Simulation summary

Formula, Space group, Case, Functional, Remark, Result
m-ZrO₂, -, "C–Si defect pair (C_O–Si_Zr), q = +2, 3-fold coordinated O site, host O–Zr bond lengths 2.05–2.16 Å", r²SCAN, such values missed their lab check, "mean initial-state O 1s binding energy shift of 2 atoms at 3.1 Å from the defect centre, relative to the pristine crystal 0.44 eV; O 1s binding energy shift from the defect-free crystal in the initial-state approximation, for one atom 3.4 Å from the defect centre (lower value of 2 site types at this distance) 0.25 eV; initial-state ΔEB(O 1s) w.r.t. perfect crystal (one atom at r = 3.4 Å from defect center, higher-valued of 2 site types at this r) 0.44 eV; O 1s XPS binding energy shift from the pristine host (initial-state approximation, one atom 3.5 Å away from the defect center) 0.63 eV; O 1s XPS binding energy shift from the pristine host (initial-state approximation, one atom 4.3 Å away from the defect center) 0.30 eV; O 1s XPS binding energy shift from the pristine host (initial-state approximation, one atom 5.4 Å away from the defect center) 0.57 eV"
"tetragonal (P42/nmc) ZrO₂ co-doped with La on 6.25% and Ce on 3.12% of the cation sites, with compensating vacancies on 1.56% of the O sites", -, "fully relaxed, single Zr₂₉La₂CeO₆₃ SQS", LDA, the same calculation in r2SCAN+rVV10 missed its lab check, "direction-averaged clamped-strain static permittivity 38.1; lowest principal static dielectric constant at constant strain 26.5; intermediate principal static dielectric constant at constant strain 37.9; ε_max^S (static, largest principal value) 49.9"
atomic Cu adsorbed on Al-terminated θ-CuAl2(001) precovered with 2.7 Al per nm², -, supercell area of 1.46 nm², rev-vdW-DF2, -, net Bader charge of the adsorbate -1.38 e; ΔWF on adsorption -0.03 eV; wavenumber of the stiffest harmonic adsorbate mode 173 1/cm
amorphous In-Ga-Zn oxide (In:Ga:Zn = 2:1:2), -, "O atom (bonded to 2 Ga and 2 Zn at 1.91 to 2.09 Å), defect-free, quenched sample 1", r²SCAN with semicore states, such values missed their lab check; a learned potential made the glass, ¹⁷O NMR quadrupolar coupling parameter C_Q -2.88 MHz
amorphous In-Zn oxide (In:Zn = 1:5), -, "Zn atom (bonded to 4 O; 3.94 Å from the defect) at an O vacancy holding one H (charge +1; as H on metal; the missing O was bonded to 3 In; nearest metals In at 2.1 Å, In at 2.2 Å, In at 2.9 Å, In at 3.5 Å and Zn at 3.6 Å)", r²SCAN, such values missed their lab check; a learned potential made the glass, zinc-67 quadrupolar coupling C_Q -16.6 MHz; quadrupole asymmetry parameter η 0.74
gas-phase dissociation HfEtCl3⁺ → HfEtCl2 + Cl⁺, -, -, ωB97M-V//ωB97X-D3(BJ), not checked against measurements, energy of dissociation at 0 K 9.35 eV
the aqueous cleavage of the Si-O bond of Si(CH2Cl)(OH)2-OSiH3 (a cluster model of a low-k film or a silane's monolayer) by water, -, "3 further explicit waters, in pure water, associative path", r²SCAN-D4/SMD//B3LYP-D4, this method missed its lab check; the change with temperature is unreliable, log10 of the Eyring rate constant per bond (s⁻¹) in pure water at 80 °C -0.1; log10 of the Eyring rate constant per bond (s⁻¹) in pure water at 160 °C 0.4
"RuO₄ on (2×1) Si₀.₅Ge₀.₅(100) with the dimer dangling bonds saturated by hydrogen, one H per dimer atom", -, "coverage 0.82 per nm², reacted: split into RuO3 (on Ge and Si) and O (on Si), 1 Ru-O bond opened", r²SCAN+rVV10, not checked against measurements; one random arrangement of the alloy; other products may be lower, "reactive chemisorption energy, gas-phase reference (negative = exothermic) -4.66 eV"
"wurtzite AlN alloyed with Ca and Ta at 33.3% and 16.7% of the cation sites, respectively", -, "fully relaxed, single Al₂₄Ca₁₆Ta₈N₄₈ SQS", GGA-PBEsol, -, longitudinal acoustic velocity along c (open circuit) 5.90 km/s
nitrided SiO₂/4H-SiC (polar faces), -, O atom (bonded to 2 Si at 1.61 to 1.62 Å with an angle of 144°; 4.7 Å from the defect's centre; 3.2 Å into the amorphous SiO2 from the interface at the Si face (0001) of 4H-SiC) at an O vacancy (charge 0; 5.4 Å into the amorphous SiO2 from the interface at the Si face (0001) of 4H-SiC) in a stack, PBEsol ΔSCF on HSE06 geometries, atoms' shifts narrowly missed their lab check; one small model of the interface, O 1s core-level shift relative to the same atom in the defect-free structure -0.01 eV; initial-state component of the O 1s CLS vs. the same atom in the defect-free cell 0.02 eV; final-state component of the O 1s CLS vs. the same atom in the defect-free cell -0.03 eV
amorphous SiO2 with 4.1 OH per nm², -, "loss peak (mostly the rock of CH2 bonded to C and N) in the infrared difference spectrum (after less before, reacting groups only, field normal to the surface, 20 cm-1 line width) of the step O-H* + O-Hf(NEtMe)3* → (O)2Hf(NEtMe)2* + HNEtMe (earlier: Hf(NEtMe)4 binds at O-H and loses NEtMe as HNEtMe), 1.5 nm² cell", r²SCAN+rVV10, "such values missed their lab check in r2SCAN+rVV10; one small patch, and a learned potential made the glass; the product may have lower forms", harmonic vibrational frequency 1167 1/cm
alpha-Al₂O₃, R3̄c, "C–O defect pair (C_Al–Oᵢ), charge +1, C1 symmetry, local vibrational mode: the 4th highest of 4", r²SCAN, "its lab check passed, but had no case like this", change in harmonic wavenumber when the defect's carbon-12 atom is replaced by carbon-13 -2.8 1/cm; harmonic ¹⁶O → ¹⁸O isotope shift for the defect O atom -11.2 1/cm
SiClI₃* on Si-terminated Mo₅Si₃(110), -, -, detailed balance with unit sticking on rev-vdW-DF2, "this method missed its lab check on binding energies; some starts fell apart, so it may be short-lived", log10 of the desorption rate constant in s⁻¹ at 200 °C -8.4; log10 of the desorption rate constant in s⁻¹ at 300 °C -3.9; log10 of the desorption rate constant in s⁻¹ at 400 °C -0.8
"amorphous mixed oxide of indium, gallium and zinc in the atomic proportions 1:3:6", -, "Zn atom (bonded to 4 O; 2.85 Å from the defect) at interstitial H (charge +1; as a hydroxyl; nearest metals Ga at 2.4 Å, In at 2.6 Å, In at 2.6 Å, Zn at 2.7 Å and Zn at 2.9 Å)", LAK on r²SCAN geometries, such values missed their lab check; a learned potential made the glass, zinc-67 quadrupolar coupling C_Q -21.2 MHz
Al(CH3CH(CH3)O) adsorbed on Al-terminated γ-TiAl(110), -, -, optB88-vdW//rev-vdW-DF2, the same calculation in rev-vdW-DF2 missed its lab check, "E_form using solid Al and CH₄, H₂O and H₂ gases as references 0.29 eV"
eta2-AlCu, C2/m, -, RPBE, not checked against measurements, "specific Sharvin conductance, (111) plane 0.631 ×10¹⁵ S/m²; orientation-averaged ballistic conductance per unit area 0.611 ×10¹⁵ S/m²"